Calculated properties

Compound, Space group, Case, Functional, Remark, Result
AlN(10-10) passivated with one NH2 group on every outermost Al and one H atom on every outermost N, -, "band of the C-C stretch of CH3 bonded to C (mixed with the rock of CH3 bonded to C; one mode per cell) at the reacting site after the step N-H* + Hf(NEtMe)4 → N-Hf(NEtMe)3* + HNEtMe, 0.9 nm² surface cell", DFT (PBEsol), the product may have lower forms, harmonic wavenumber 1033 cm-1
amorphous InGaZnO4 of low density (4.75 g/cm³), -, "O atom (bonded to 3 In; 3.88 Å from the defect) at interstitial H (charge +1; as a hydroxyl; nearest metals In at 2.6 Å, In at 2.6 Å, Zn at 3.7 Å, Zn at 3.7 Å and Zn at 3.8 Å)", LAK on r2SCAN geometries, such values missed their lab check; a learned potential made the glass, quadrupole coupling C_Q of ¹⁷O 5.18 MHz
Ru, P63/mmc, "step along [-12-10] (that of faces tilted towards (0001)) on the (10-11) surface, unreconstructed, terrace ending in a close pair of planes, one layer high, from the vicinal (10-12) surface with terraces 6.0 Å wide, lowest-energy edge termination in PBEsol, whose least coordinated atom is Ru with 7 neighbours", DFT (PBEsol), -, "lowering of the step energy by relaxation (per period) 65 meV; number of missing neighbours per period (within 3.15 Å, beyond the terraces') 1.38; step period 2.69 Å; step height 2.04 Å"
gaseous BH2(NMe3), -, name: dihydrido(trimethylamine)boron, binary-encounter-Bethe (BEB) theory on Hartree-Fock orbitals with an ωB97M-V threshold, not checked against measurements, total electron-impact ionization cross section at 8 eV 0.832 Å²; total electron-impact ionization cross section at 10 eV 1.39 Å²; total electron-impact ionization cross section at 12 eV 1.86 Å²; total electron-impact ionization cross section at 15 eV 2.84 Å²; total electron-impact ionization cross section at 20 eV 5.45 Å²; total electron-impact ionization cross section at 30 eV 9.60 Å²
Co_6 cluster adsorbed on Cu(100), -, lowest-energy flat-lying configuration, r2SCAN+rVV10, -, shortest Co-Co distance within the cluster 2.34 Å; shortest distance to a surface Cu atom 2.40 Å; net Bader charge on the cluster 0.49 e; net Hirshfeld spin moment on the cluster 12.3 μB; adhesion energy against the free cluster frozen in this shape (positive if bound) 12.61 eV
"model of the native oxide film on cobalt, wurtzite CoO(0001) with bridging OH at a surface density of 5.7 nm⁻²", -, "reaction O-H* + Hf(OiPr)4 → O-Hf(OiPr)3* + iPrOH (Hf(OiPr)4 = tetraisopropoxohafnium), 1.40 nm² slab cell, gas phase at 10 Pa", transition-state theory on optB88-vdW//r2SCAN+rVV10, r2SCAN+rVV10 missed its lab check on sticking probabilities; includes a rearrangement of the surface; this method nearly closes the oxide's gap, Arrhenius activation energy of the reaction from the adsorbed state (250 °C) 0.38 eV; log10 of the rate constant of the reaction from the adsorbed state in s⁻¹ (250 °C) 9.5
CH2C(O)CHC adsorbate on Mo(110), -, -, rev-vdW-DF2, -, net Bader charge on the adsorbate -1.86 e; work function change on adsorption (one adsorbate per 1.12 nm²) -0.32 eV; highest harmonic wavenumber of the adsorbate 3067 cm-1
In in place of one Ni atom 0.3 Å below the Ni/Si-terminated NiSi(111) surface, -, "axes b < a < c, In relaxes off the site", rev-vdW-DF2, "metastable, as the impurity lies lower away from the site", height of In above the clean surface's top atoms 1.04 Å; displacement of In from the lattice site 1.36 Å; distance from In to the nearest Si 2.66 Å; distance from In to the nearest Ni 3.02 Å; Bader charge of In 0.33 e; largest displacement of a host atom 0.42 Å